DFT results

Compound, Space group, Theory, Energy width of the hyperbolic regime [eV], C*, L*, Colour coordinate a*, "b* color value (+ yellow, − blue)", Minimum plasma energy over polarizations [eV]
Ti4CN, Imma, r2SCAN+rVV10, 0.00, 14, 78, -2, 14, 2.81
orthorhombic Ba7In3O2, Cmmm, r2SCAN+rVV10, 0.00, 1, 75, 0.00, 1, 1.28
orthorhombic Sr2Au3As, Fmmm, r2SCAN+rVV10, 0.11, 6, 75, 1, 6, 0.99